Computed values

Calculations on Si-II with WC (remark: doubtful: it includes the strain energy of another functional's geometry) yield a ΔE vs. the cubic diamond phase of 216.8 meV per atom.